Calculated properties

With optB88-vdW, we obtain for Cr2Ga2Se3S3 in Cm (remark: doubtful: it includes the strain energy of another functional's geometry) an enthalpy of mixing ΔH_mix from the Cmc21 end members CrGaSe3 and CrGaS3 of 11.92 meV atom⁻¹.